Calculated properties

r2SCAN molecular dynamics gives the recoil ejection of Cl from the surface of pristine TiN(100) after an uptake of 8.4 Cl atoms nm⁻² (single trajectory, topmost Cl bonded to 1 surface Ti atom and given 3.678 eV of kinetic energy along the outward normal, 0.71 nm² supercell, T = 0 K) a normal kinetic energy of the Cl atom at 13.73 fs of 2.66 eV, a normal kinetic energy of the Cl atom at 26.57 fs of 1.75 eV, a normal kinetic energy of the Cl atom at 46.21 fs of 0.96 eV and a normal kinetic energy of the Cl atom at 71.48 fs of 0.57 eV.